DFT results

| compound | system | functional | remark | log10 of the rate constant from the adsorbed state in s⁻¹ at 250 °C |
|---|---|---|---|---|
| amorphous HfO$_2$ surface bearing 6.7 OH groups per nm² | reaction HfCl4 → HfCl3* + Cl* at a full inhibitor layer of butyltrihydroxysilane (bound by Si(nBu)(OH)3 + OH* → SiC4H11O3* + H2O; 4.2 per nm²), surface cell area 1.19 nm², p = 10 Pa | transition-state theory on rev-vdW-DF2//r²SCAN+rVV10 | not checked against measurements; a lower path may exist; from a constrained structure, not a true saddle; one patch of a glass that a learned potential made; the reference layer relaxed to a lower form; the top is only an upper limit; the top may be a constrained point on the way into the layer; with estimated vibrations | -0.4 |